formula & space group & system & measured & theory & remark & result \\
\hline
Ni$_{3}$ZnO$_{4}$ & Pm$\bar{3}$n & - & - & DFT-r2SCAN & - & formation enthalpy -1.10 eV atom⁻¹ \\
HfZr2N3 & I4/mmm & +2% biaxial strain in the (100) plane & - & PET-MAD-S 1.6 (machine-learned potential) & - & cell volume per atom 12.3 Å³/atom \\
Mn$_{4}$Ga$_{3}$Al & Pmmm & on the lattice of Ti4Ga3Al & - & rSCAN & - & average DOS within approximately ±0.2 eV of the Fermi level 0.605 states/eV per atom; spin polarisation of the electronic states near the Fermi level -38.01 %; highest spin magnetic moment among all atomic sites 3.550 μ_B \\
BaSrHfTiO$_{6}$ & F$\bar{4}$3m & - & - & DFT (LDA) & - & theoretical minimum direct band gap 2.333 eV \\
Ta$_{2}$Se$_{5}$ & Pbam & - & - & DFT-PBEsol & - & mass per unit volume 6.346 g/cm3; nearest-neighbor distance averaged over all atoms 2.429 Å; lattice parameter a 6.201 Å; b 16.01 Å; lattice parameter c 3.990 Å; average of the 2 shortest interatomic distances from the Se site 2.481 Å \\
Ru2MnPt3Ni2 & Cmmm & - & - & DFT (LDA) & - & theoretical band gap 0.00 eV \\
MgCdGa$_{4}$O$_{8}$ & F$\bar{4}$3m & - & - & DFT-PBEsol & doubtful: it includes the strain energy of another functional's geometry & formation enthalpy -1.96 eV atom⁻¹ \\
cubic perovskite strontium titanate & - & -0.8% uniaxial strain along [110] & unstrained SrTiO3 (Pm-3m): density = 5.122 g/cm³ (293 K) & DFT-PBEsol & - & mass per unit volume 5.187 g/cm3; nearest-neighbor distance averaged over all atoms 2.100 Å; minimum distance from Ti to its nearest neighbors 1.941 Å; maximum first-shell bond length around titanium 1.950 Å; average transverse strain 0.184 % \\